Calculated properties

[PBE+D3(BJ)] BiSb2ScTe6 (Pm): average layer-to-layer distance = 10.02 Å
[r²SCAN+D3(BJ)] ordered Hf0.75Ti0.25S2 (P2/m): average layer-to-layer distance = 5.824 Å